Calculated properties

indium phosphide (InP) in F-43m, #216, substitutional Si on the In site at a perfect screw dislocation, Burgers vector 1/2⟨110⟩, line along ⟨110⟩, core structure: glide set, reconstructed with a double period, one defect per 16.7 Å of line; HSE06 on r2SCAN geometries (remark: the same calculation in r2SCAN missed its lab check in Si); dislocation binding energy of the defect with charge +1, positive if attractive 0.23 eV
reaction OH* → H* + O* on Si-terminated IrSi(011) (axes b < a < c) precovered with 15.3 Si per nm², supercell area of 1.57 nm²; r2SCAN+rVV10//rev-vdW-DF2 (remark: not checked against measurements; the surface itself rearranges; the layer is metastable); reaction energy for separately adsorbed reactants and products -0.90 eV
HfO2/SiO2 on s-Si0.75Ge0.25(001) (pseudomorphic to Si), Hf atom (bonded to 6 O at 1.98 to 2.35 Å; 3.7 Å into the amorphous HfO2 from the SiO2/HfO2 interface nearest the channel's lower face) in a stack; PBEsol ΔSCF on HSE06 geometries (remark: atoms' shifts narrowly missed their lab check; one small model of the interface; the alloy is an ordered stand-in; a final state kept from drawing electrons into an empty level; the frozen core made Hf's shifts 21% too large in test molecules); Hf 4f chemical shift from the average binding energy in the bulk-like region of the amorphous HfO2 -0.22 eV; Hf 4f binding-energy shift in the initial-state approximation, referenced to the mean line inside the amorphous HfO2 layer -0.24 eV; final-state part of the Hf 4f CLS (vs. a-HfO2 interior mean) 0.02 eV
tantalum nitride (TaN) in Fm-3m, #225, free-standing [110] nanowire (d = 0.78 nm), 14 atoms per unit cell, composition Ta7N7, T = 300 K, transport along the wire axis; RPBE on rescaled r2SCAN geometries (remark: not checked against measurements); ballistic conductance Gb 3.00 G₀; Sharvin conductance per unit area 0.476 ×10¹⁵ S/m²; conductance per unit cross section relative to bulk in the ballistic limit 0.295; conductivity relative to bulk at the same constant relaxation time 0.145; G↑/(G↑ + G↓) in the ballistic limit (↑ = majority spin) 50 %
gaseous TiCl(NMe2), name: chloro(dimethylamido)titanium; G0W0@ωB97X-D3(BJ)//ωB97X-D3(BJ) (remark: not checked against measurements); EB of occupied level 1 (numbered from the HOMO, degenerate levels grouped) 6.9 eV; EB of occupied level 2 (numbered from the HOMO, degenerate levels grouped) 7.8 eV; EB of occupied level 3 (numbered from the HOMO, degenerate levels grouped) 8.9 eV; EB of occupied level 4 (numbered from the HOMO, degenerate levels grouped) 10.9 eV; EB of occupied level 5 (numbered from the HOMO, degenerate levels grouped) 11.4 eV; EB of occupied level 6 (numbered from the HOMO, degenerate levels grouped) 11.9 eV
clean alpha-Al2O3 (1-102), ordered monolayer of the phosphonic acid C10H6F17O3P (R-PO(OH)2 → RPO3H* + H*, R = 1H,1H,2H,2H-perfluorodecyl, H* on a surface anion); optB88-vdW on rev-vdW-DF2 geometries (remark: this kind of calculation missed its lab check; at one density or more, protons moved, so the layer isn't quite the equation's product); packing density with the lowest energy per molecule among 2.05, 2.74 and 3.08 3.08 molecules/nm²
amorphous In-Ga-Zn oxide (In:Ga:Zn = 2:1:1), In atom (neighbours O at 2.11, 2.18, 2.22, 2.32 and 2.50 Å; H at 1.75 Å; nearest metal In at 3.17 Å; 1.75 Å from the defect) at interstitial H (charge -1; as H on metal; nearest metals In at 1.8 Å, In at 2.1 Å, In at 2.8 Å, Ga at 3.1 Å and In at 3.2 Å); HSE06 on r2SCAN geometries (remark: such values missed their lab check, which had only other elements; a learned potential made the glass; usually not the lowest form at this charge); indium-115 quadrupolar coupling C_Q -407 MHz; electric field gradient asymmetry parameter 0.84
amorphous In-Ga-Zn-O (In:Ga:Zn = 10:1:1), O atom (bonded to 3 In and 1 Ga; 3.32 Å from the defect) at an O vacancy holding one H (charge -1; as H on metal; the missing O was bonded to 4 In; nearest metals In at 1.7 Å, In at 1.9 Å, In at 2.6 Å, In at 2.6 Å and In at 4.0 Å); r²SCAN (remark: such values missed their lab check; a learned potential made the glass; it may ionize in a larger cell; metals trap two of the electrons, and in HSE06 such forms are almost never as stable as charge +1); ¹⁷O QCC (C_Q) 1.42 MHz; electric field gradient asymmetry parameter 0.87
MeOH adsorbed on amorphous Ta2O5 with 4.7 OH per nm², coverage 0.79 per nm², intact; r2SCAN+rVV10 (remark: one small patch, and a learned potential made the glass; the surface is metastable, as it has a lower form); sum of the net atomic Bader charges over the adsorbate 0.06 e; ΔE_vac on adsorption -0.13 eV
A-type lanthanum oxide, native oxygen interstitial adjacent to a substitutional hafnium impurity at the lanthanum site, charge +2, spin 1/2, about C1 symmetry, nucleus: Hf with 6 O at 2.05 to 2.27 Å, part of the defect, 3.2 Å from the atom with the most spin; PBEsol on HSE06 geometries; atomic spin population (Voronoi partitioning) -0.008 electrons
antipolar Pbca phase of Hf0.5Zr0.5O2 with Sr substituted on 6.25% of the cation sites and 3.12% of the O sites vacant for charge compensation, epitaxially strained to the (001) plane of the polar phase at -2% biaxial strain, in its own lowest-energy orientation, single Hf15Zr15Sr2O62 SQS; LDA (remark: not checked against measurements); relative energy with respect to the ferroelectric Pca2_1 film -51.0 meV per formula unit
hafnium (Hf) in P6_3/mmc, #194, carbon diffusing interstitially; r²SCAN (remark: this method missed its lab check on diffusivities); activation barrier for 3D migration neglecting zero-point vibrational energy 2.90 eV; ZPE-corrected migration barrier for 3D diffusion 2.87 eV
otherwise hydrogen-covered germanium (110) surface, reaction SiH2CH3* + H* → SiH2* + CH4(g) (elimination from an adsorbed fragment; the group's CH3 leaves with the other site's H) at two bonded surface atoms (Ge-SiH2CH3 and Ge-H), 1.36 nm² supercell; r2SCAN+rVV10; transition-state interatomic distance of the C–H bond made in the reaction 1.27 Å; TS bond length of the Si–C bond that is cleaved 2.13 Å; TS bond length of the Ge–H bond that is cleaved 2.03 Å; lower bound on ν_imag at the transition state 754 1/cm
(10-10) surface of AlN with one NH2 group bound to each outermost aluminum atom and one hydrogen atom to each outermost nitrogen atom, Br atom (no bond to the surface; accepting 4 H bonds from N) of reacted HBr (split into Br (with no bond to the surface) and H (on N)), adsorption density 1.08 nm⁻²; HSE06 ΔSCF on r2SCAN+rVV10 geometries (remark: not checked against measurements; other products may be lower); Br 3d5/2 BE shift (reference: Br attached to H in HBr vapor) -5.69 eV
BN in F-43m, vacancy of B next to interstitial H, charge -1, spin 1/2, about Cs symmetry, nucleus: B with 4 N at 1.53 to 1.58 Å, 1.53 Å from the atom with the most spin, mean of 2 alike; HSE06; ¹¹B quadrupolar coupling constant CQ 0.39 MHz; asymmetry parameter η 0.72; atomic spin population (Voronoi partitioning) -0.005 electrons; atomic s spin population ρs (PAW sphere) -0.004 electrons; p-orbital spin population in the atom's PAW sphere -0.012 electrons
F on O's site in amorphous Ga-Zn oxide (Ga:Zn = 1:1), at an O site originally bonded to Ga at 1.83 Å, Zn at 1.97 Å, Zn at 2.07 Å, Zn at 2.31 Å; HSE06 (relaxed in HSE06) (remark: a learned potential made the glass; not checked against measurements; one site in one model); Fermi level, counted upwards from the conduction band minimum, at which the ion takes two electrons and parts into a neutral O vacancy and a distant ion (charge +1) -0.07 eV
splitting of adsorbed SiCl4 into adsorbed SiCl3 and one Cl adatom on the Si-terminated (112) face of tetragonal WSi2 precovered with chlorine at an areal density of 8.0 atoms/nm², supercell area of 1.24 nm²; harmonic transition-state theory on RPBE//rev-vdW-DF2 (remark: the layer has a lower arrangement that the search missed; the barrier may be too high, as the path starts above the reactants' lowest state; the surface itself rearranges; the layer rearranges into a higher form than its reference, and a lower one may exist; may include a further rebuilding of the surface; may be too fast, as any rise to the separated fragments isn't counted); log10(sr) at 300 °C, with sr the reactive sticking coefficient without blocking by the layer -46.0
a shorted capacitor of polar (Pca21) Hf0.5Zr0.5O2 (001) between Mo(110) electrodes, 8 cation planes thick, ordered alloy, bcc Mo strained to fit the film, abrupt single-domain model, polarization counted from cubic fluorite, with Zr in place of all the outermost cations at its top interface, polarized away from the top interface, planes counted from the interface that the polarization points away from; r2SCAN+rVV10 (remark: not checked against measurements); plane-resolved DOS at E = EF in cation plane no. 1 0.076 per eV per cation; plane-resolved DOS at E = EF in cation plane no. 2 0.0057 per eV per cation; plane-resolved DOS at E = EF in cation plane no. 3 0.00025 per eV per cation; plane-resolved DOS at E = EF in cation plane no. 4 2.2e-05 per eV per cation; plane-resolved DOS at E = EF in cation plane no. 5 4.6e-05 per eV per cation; plane-resolved DOS at E = EF in cation plane no. 6 0.00058 per eV per cation
Ge–Ge bond rupture on HF2⁻ attack in aqueous medium (germanium represented by the cluster Ge(GeH3)(OH)2–GeH3), with 6 extra explicit water molecules and 1 M etchant, via an associative route; ωB97M-V/SMD//B3LYP-D4 (remark: this method missed its lab check); electronic energy of the pre-reaction complex with respect to the separated reactants -40.5 kJ/mol; electronic energy ΔE of transition state 1 (2 hydrogen transfers and Ge–F bond formation) referenced to the free reactants 6.7 kJ/mol; electronic energy change from the separated reactants to the first intermediate (adduct) -12.6 kJ/mol; electronic energy at the second saddle point (breaking Ge···Ge bond) with the separated reactants taken as zero 62.4 kJ/mol; electronic energy of the bond-cleaved second intermediate (new substituent at the center) measured from the reactants at infinite separation 62.3 kJ/mol; TS3 electronic energy (H transfer, vs. free reactants) 65.0 kJ/mol
a-In-Ga-O (cation ratio In:Ga = 3:1), Ga atom (bonded to 5 O; 2.67 Å from the defect) at interstitial H (charge -1; as a hydroxyl; nearest metals In at 2.5 Å, Ga at 2.7 Å, In at 2.8 Å, In at 2.8 Å and In at 3.1 Å); HSE06 on r2SCAN geometries (remark: such values missed their lab check; a learned potential made the glass; metals trap two of the electrons, and in HSE06 such forms are almost never as stable as charge +1); ⁷¹Ga C_Q 23.2 MHz
P_1 on monolayer MoTe2; r2SCAN+rVV10; nearest-neighbour distance to Te at the preferred adsorption site 2.36 Å; adsorption height at the most stable site, measured from the clean surface's topmost atom 2.24 Å; Bader charge q in the most favorable site -0.24 e; adatom local spin magnetic moment, magnitude, by Hirshfeld analysis at the energetically most favourable site 0.81 μ_B
bare tetragonal SrTiO3(001), TiO2-ended, ordered monolayer of the thiol C8H18S (R-SH → RS* + H*, R = octyl, H* on a surface anion), 4.95 molecules per nm², 3 per cell; rev-vdW-DF2 (remark: this kind of calculation missed its lab check; such changes were mostly too negative; protons moved, so the layer isn't quite the equation's product); surface-dipole contribution to the work function change on coating (vacuum-level step, no band bending) -0.28 eV
rutile TiO2 in P42/mnm, Os on Ti's site, charge +2, spin 1, about C2h symmetry, nucleus: Os with 6 O at 1.87 to 1.95 Å, part of the defect and with the most spin; r2SCAN on HSE06 geometries (remark: transition-metal guests' couplings missed their lab check; the orbital term is left out, and may be large; the isotropic part lacks core polarization; in a test radical the isotropic part was over 25% off the all-electron value); dipolar hyperfine coupling constant T of ¹⁸⁹Os (A∥ = A_iso + 2T) 33.3 MHz
amorphous In-Ga-Zn-O (In:Ga:Zn = 1:1:2), Ga atom (bonded to 4 O; 3.35 Å from the defect) at an O vacancy (charge +2; the missing O was bonded to 2 In and 2 Zn; nearest metals Zn at 1.8 Å, In at 2.3 Å, In at 2.3 Å, Zn at 2.8 Å and Ga at 3.3 Å); r²SCAN (remark: such values missed their lab check; a learned potential made the glass; the sign means little, as η is near 1); ⁷¹Ga C_Q 19.0 MHz; electric field gradient asymmetry parameter 0.91